Calculated properties

| formula | space group | theory | magnetic moment [Bohr magnetons per atom] |
|---|---|---|---|
| Sr2Ag(BO3)2 | C2/m | r²SCAN | 0.0 |